First-principles data

Q: What does rev-vdW-DF2 give for MoCl5 (space group P-1, No. 2) (remark: not checked against measurements; has imaginary modes; open d shells are described poorly without a U)?
A: The harmonic enthalpy of formation at 298 K (from solid Mo and Cl2 gas at 1 bar) is -0.974 eV/atom.

Task: estimate the rev-vdW-DF2 result for VF5 (space group Pnma) (remark: not checked against measurements; has imaginary modes).
Answer: harmonic enthalpy of formation at 298 K (from solid V and F2 gas at 1 bar) -2.763 eV/atom